Simulation summary

HSE06@PBE gives a neutral Ge vacancy defect in a sheet of GeS (32-atom cell) an ionization energy of 5.65 eV.